Calculated properties

Formula & Symmetry & Case & Functional & Remark & Work function [eV] \\
\hline
LaSc5Zn4 & - & film with its surfaces parallel to the (101) planes, ca. 10 Å thick, in the ordered crystal's own setting & r2SCAN & - & 3.5 \\
(100)-oriented Nb8Ni surface & I4/mmm, No. 139 & d_slab = 19.1 Å & HSE06 & - & 3.6 \\
(001)-oriented Pd2Au2AgCu2 surface & C2/m, No. 12 & d_slab = 5.9 Å & r²SCAN+SOC & - & 4.6 \\
InSbSe3 & - & Pb_In in a sheet, 25% Pb doping & LDA & doubtful & 5.4 \\
(0001)-oriented Cs2TaBr6 surface & P-3m1, No. 164 & d_slab = 6.3 Å & MS0 & - & 3.4 \\
BaSr2Cu & R-3m & (11-20) surface, 8.7 Å film & r²SCAN+SOC & - & 2.4 \\
(001)-oriented Ti2Rh surface & I4/mmm, No. 139 & d_slab = 9.7 Å & r2SCAN & - & 4.2 \\
(100)-oriented CaCo2P2 surface & P4/nmm, No. 129 & d_slab = 11.5 Å & BEEF-vdW & - & 4.1 \\
(100)-oriented PtNiSi surface & P4/nmm, No. 129 & d_slab = 12.4 Å & PBEsol & - & 5.0 \\
Mg2NbIr & F-43m & (110) surface, 18.0 Å film & r2SCAN & - & 3.9 \\
(110)-oriented Y3Te2Se surface & I4/mmm, No. 139 & d_slab = 5.9 Å & r2SCAN & - & 3.2 \\
Zr2ZnAl & I4/mmm & (100) surface, 10.7 Å film & HISS & - & 4.0 \\
(110)-oriented LaZrPd2 surface & P4/mmm, No. 123 & d_slab = 4.7 Å & r2SCAN & - & 2.8 \\
RaCd2P2 & I4/mmm & (100) surface, 8.5 Å film & PBEsol & doubtful & 3.6 \\
CaPtGa2 & Cmcm & (001) surface, 6.9 Å film & BEEF-vdW & - & 4.0 \\
(010)-oriented CaMg5Cu2 surface & Immm, No. 71 & d_slab = 8.2 Å & HSE06 & - & 3.3 \\
(100)-oriented Sc5Co2In4 surface & Pbam, No. 55 & d_slab = 3.7 Å & r2SCAN & - & 3.3 \\
(110)-oriented MoRu2Al surface & P4/mmm, No. 123 & d_slab = 6.3 Å & HSE06 & - & 4.8 \\
(11-20)-oriented Ba2Pt2Al surface & R-3m, No. 166 & d_slab = 8.7 Å & r²SCAN+D3(BJ) & - & 2.4 \\
(100)-oriented Nb2NiGe2 surface & C2/m, No. 12 & d_slab = 12.8 Å & r2SCAN & - & 4.2 \\
Pd6Ge2S & P-62m & (10-10) surface, 12.0 Å film & HSE12s & - & 4.6 \\
YRh2B2C & I4/mmm & (100) surface, 5.6 Å film & rev-vdW-DF2 & - & 4.5 \\
(010)-oriented FeRhS4 surface & P21/c, No. 14 & d_slab = 8.2 Å & PBEsol & - & 4.9 \\
TiNbMnRu & - & film with its surfaces parallel to the (110) planes, with a thickness of about 9 Å & PBEsol & - & 4.6 \\